Simulation summary

compound & symmetry & case & method & remark & ionization energy [eV] & expt. \\
\hline
ZnMgO$_{2}$ (11$\bar{2}$0) & P3m1 & film 9.9 angstroms in thickness & PBE & - & 5.8 & - \\
O$_{6}$Pb$_{2}$SSe & - & two-dimensional crystal & PBE & doubtful & 5.8 & - \\
magnesium silicon nitride (MgSiN$_{2}$) & R$\bar{3}$m & (11$\bar{2}$0) surface, film 7.1 angstroms in thickness & PBE & - & 4.3 & - \\
TaBiTe$_{4}$ (100) & Pmn2$_{1}$ & film 3.9 angstroms in thickness & PW91 & - & 5.3 & - \\
B1 potassium chloride (001) & - & film 18.7 angstroms in thickness & r2SCAN+D3(BJ) & - & 6.6 & KCl (Fm-3m): ionisation energy 8.72 eV (photoelectric threshold) \\
zinc-blende gallium nitride (110) & - & film 6.4 angstroms in thickness & LDA & - & 6.1 & GaN (P63mc): ionisation energy 7.5 eV (p-type; sum of electron affinity and band gap) \\
LiZnN & F-43m & (110) surface, 8.6 Å film & PBEsol & - & 3.9 & - \\
Ag3In2BiO6 & C2/m & (010) surface, 15.3 Å film & r²SCAN & - & 5.1 & - \\
SnAsSe3 & R-3 & sheet, 1 layer & LDA & - & 5.3 & - \\
NaCl-type lithium fluoride (001) & - & film 17.6 angstroms in thickness & PBE & - & 7.7 & LiF (Fm-3m): ionisation energy 12 eV (approximate value, top of F 2p valence band) \\
lead(II) oxide (PbO) & - & freestanding sheet & HSE06@PBE & - & 5.4 & - \\
tungsten disulfide (WS$_{2}$) & - & freestanding sheet & PBE & - & 5.7 & - \\
silica (SiO$_{2}$) & I$\bar{4}$ & (110) surface, film 18.8 angstroms in thickness & HSE06@PBE & - & 9.5 & SiO2 (amorphous): ionisation energy 9.4 eV \\
CdCl2-type CdBr2 & R-3m & sheet, 1 layer & r2SCAN+D3(BJ) & - & 7.6 & - \\
As & Cmce & sheet, 1 layer & r2SCAN+D4 & - & 4.9 & - \\
bismuth telluride (Bi$_{2}$Te$_{3}$) & R$\bar{3}$m & freestanding sheet, N = 2 layers & r2SCAN+D3(BJ) & - & 5.1 & Bi2Te3 (R-3m): ionisation energy 5.3 eV (photoemission threshold) \\